DFT results

a-TiSi₂O₆, one Cl2 molecule, most stable site in a single supercell, center 2.7 Å from the nearest unperturbed host atom, shortest guest–host distance d(Cl–Ti) = 2.76 Å, static; r²SCAN+rVV10 (remark: a learned potential made the glass; bonds of the glass change; for the intact gas, which may also react with the glass; counted from a lower form of the glass); net charge of the molecule from Bader analysis: 0.00 e; bond length of the molecule: 1.982 Å; largest single-atom displacement of the glass network: 0.70 Å; strain energy stored in the glass: 0.31 eV
amorphous GeSe2, one H2O molecule, at one cell's bottleneck, centred 2.47 Å from the nearest atom of the undisturbed glass, closest contact H to Se 2.38 Å, at the transition state; r²SCAN+rVV10 (remark: a learned potential made the glass; bonds of the glass change; a lower path may be missing; the top is approximate, as no saddle converged); net charge of the molecule from Bader analysis: -0.06 e; largest bond distance within the molecule: 0.975 Å; largest single-atom displacement of the glass network: 0.93 Å; strain energy stored in the glass: 0.35 eV
a-ZrSiO₄, one H2O molecule, most stable site in a single supercell, center 2.28 Å from the nearest unperturbed host atom, shortest guest–host distance d(H–O) = 1.59 Å, static; r²SCAN+rVV10 (remark: a learned potential made the glass; bonds of the glass change; for the intact gas, which may also react with the glass); net charge of the molecule from Bader analysis: 0.00 e; largest bond distance within the molecule: 1.003 Å; largest single-atom displacement of the glass network: 0.67 Å; strain energy stored in the glass: 0.72 eV